| compound | space group | case | method | remark | result |
|---|---|---|---|---|---|
| AsBeLi | P6$_3$mc | - | PBEsol | - | wavenumber of the lowest-lying optical phonon at the Brillouin zone centre (negative if imaginary) 138.5 cm^-1 |
| Mo$_3$NbTa | I4mm | - | SevenNet-0 (machine-learned potential) | - | wavenumber of the lowest-lying optical phonon at the Brillouin zone centre (negative if imaginary) 84.25 cm^-1 |
| AsGaIn$_2$N$_2$ | P3m1 | +1.5% [1$\bar{1}$00]/[11$\bar{2}$0] shear strain | r2SCAN | - | wavenumber of the lowest-lying optical phonon at the Brillouin zone centre (negative if imaginary) 58.73 cm^-1 |
| Ni$_5$V | C2/m | ε = +1.5% along [001], all other strain components zero | MEAM (force field) | - | wavenumber of the lowest-lying optical phonon at the Brillouin zone centre (negative if imaginary) 156.9 cm^-1 |
| SrGeN2O8 | C2/m | - | CAM-B3LYP | - | wavenumber of the lowest-lying optical phonon at the Brillouin zone centre (negative if imaginary) 15.54 cm^-1 |
| Pd5Sn | C2/m | -1.5% biaxial strain in the (010) plane | PBEsol | - | wavenumber of the lowest-lying optical phonon at the Brillouin zone centre (negative if imaginary) 99.49 cm^-1 |
| BaCa$_2$Y | P4/mmm | - | r2SCAN | - | wavenumber of the lowest-lying optical phonon at the Brillouin zone centre (negative if imaginary) 51.94 cm^-1 |
| CuHfNiRh | Pmmm | ε$_{biax}$ = +1.6% in the (001) plane, all other strains zero | r2SCAN | - | wavenumber of the lowest-lying optical phonon at the Brillouin zone centre (negative if imaginary) 126.9 cm^-1 |
| NbO$_6$Pb$_2$Zr | R3m | - | r2SCAN | - | wavenumber of the lowest-lying optical phonon at the Brillouin zone centre (negative if imaginary) -62.82 cm^-1 |
| carborundum | P3m1 | ε = +3% along [11$\bar{2}$0], all other strain components zero | non-SCC DFTB (tight binding) | - | wavenumber of the lowest-lying optical phonon at the Brillouin zone centre (negative if imaginary) 161.3 cm^-1 |
| InS$_2$Sc | R$\bar{3}$m | - | PBEsol | - | wavenumber of the lowest-lying optical phonon at the Brillouin zone centre (negative if imaginary) 52.08 cm^-1 |
| cadmium aluminum oxide | P$\bar{4}$2m | - | PBEsol | - | wavenumber of the lowest-lying optical phonon at the Brillouin zone centre (negative if imaginary) 110.2 cm^-1; mean high-frequency relative permittivity 3.323; average lattice thermal conductivity at 300 K 16.89 W/(m K); basal-plane (⊥ c) lattice thermal conductivity at T = 300 K 20.36 W/(m K); lattice thermal conductivity κ$_L$ along c at 300 K 9.960 W/(m K); mean phonon thermal conductivity κ$_{ph}$ at 300 K, excluding phonon-isotope scattering 17.17 W/(m K) |
| beta-indium(II) selenide | - | uniaxial strain ∥ [11$\bar{2}$0]: +1% | r2SCAN+D3(BJ) | - | wavenumber of the lowest-lying optical phonon at the Brillouin zone centre (negative if imaginary) 16.11 cm^-1 |
| TiCu4 | I4/m | - | PBEsol | - | wavenumber of the lowest-lying optical phonon at the Brillouin zone centre (negative if imaginary) 165.3 cm^-1 |
| TaAu | P21/m | on the lattice of VAu | PET-OMAD-S (machine-learned potential) | - | wavenumber of the lowest-lying optical phonon at the Brillouin zone centre (negative if imaginary) 80.19 cm^-1 |
| Ag2MgSiS3Se | Cm | - | PBEsol | - | wavenumber of the lowest-lying optical phonon at the Brillouin zone centre (negative if imaginary) 42.15 cm^-1 |
| Al$_5$Co$_2$Cu | Pm | - | MACE-MPA-0 (machine-learned potential) | - | wavenumber of the lowest-lying optical phonon at the Brillouin zone centre (negative if imaginary) 95.35 cm^-1 |
| La3Bi2S | Immm | - | PBEsol | - | wavenumber of the lowest-lying optical phonon at the Brillouin zone centre (negative if imaginary) 50.04 cm^-1 |
| MoFeCoPb | F-43m | on the lattice of CrFeCoPb | r2SCAN | - | wavenumber of the lowest-lying optical phonon at the Brillouin zone centre (negative if imaginary) 133.6 cm^-1 |
| SSeTlY | P$\bar{6}$m2 | - | LC-ωPBE | - | wavenumber of the lowest-lying optical phonon at the Brillouin zone centre (negative if imaginary) 33.07 cm^-1 |
| NbO$_6$ScSr$_2$ | R$\bar{3}$ | - | r2SCAN+D3(BJ)-ATM | - | wavenumber of the lowest-lying optical phonon at the Brillouin zone centre (negative if imaginary) -32.13 cm^-1; mean high-frequency relative permittivity 4.508; mean long-wavelength refractive index 2.123; birefringence (n$_e$ − n$_o$) -0.020 |
| AgIn2PSe2 | I-4m2 | +0.5% biaxial strain in the (001) plane | PET-MAD-S 1.6 (machine-learned potential) | - | wavenumber of the lowest-lying optical phonon at the Brillouin zone centre (negative if imaginary) 31.72 cm^-1 |
| Ti2Sn | I4/mmm | on the lattice of Hf2Sn | PET-OMat-S (machine-learned potential) | - | wavenumber of the lowest-lying optical phonon at the Brillouin zone centre (negative if imaginary) 127.7 cm^-1 |
| zinc monoxide | P6$_3$mc | - | r2SCAN | - | wavenumber of the lowest-lying optical phonon at the Brillouin zone centre (negative if imaginary) 48.44 cm^-1 |
| MoSi2-type Au2Al | I4/mmm | +1.6% uniaxial strain along [110], other dimensions held | PET-OMat-S (machine-learned potential) | - | wavenumber of the lowest-lying optical phonon at the Brillouin zone centre (negative if imaginary) 67.61 cm^-1 |
| HfYZn$_4$ | P4/mmm | - | PBEsol | - | wavenumber of the lowest-lying optical phonon at the Brillouin zone centre (negative if imaginary) 75.72 cm^-1 |
| AuFeI4 | I-4 | on the lattice of AgFeI4 | PBEsol | - | wavenumber of the lowest-lying optical phonon at the Brillouin zone centre (negative if imaginary) 25.35 cm^-1 |
| CNV$_4$ | P$\bar{3}$m1 | - | SevenNet-l3i5 (machine-learned potential) | - | wavenumber of the lowest-lying optical phonon at the Brillouin zone centre (negative if imaginary) 74.14 cm^-1 |
| AsCaHZn | R$\bar{3}$m | - | PBEsol | - | wavenumber of the lowest-lying optical phonon at the Brillouin zone centre (negative if imaginary) 77.39 cm^-1 |
| niobium diphosphide | C2/m | +1% (001) biaxial strain | PBEsol | - | wavenumber of the lowest-lying optical phonon at the Brillouin zone centre (negative if imaginary) 160.2 cm^-1 |
| NbNi$_2$ | P6/mmm | at the lattice parameters of MoNi$_2$ | PBEsol | doubtful | wavenumber of the lowest-lying optical phonon at the Brillouin zone centre (negative if imaginary) -37.02 cm^-1 |
| Hg$_2$Mg$_3$S$_6$Zn | P3m1 | at the lattice parameters of Cd$_3$Hg$_2$ZnS$_6$ | r2SCAN | - | wavenumber of the lowest-lying optical phonon at the Brillouin zone centre (negative if imaginary) 23.40 cm^-1 |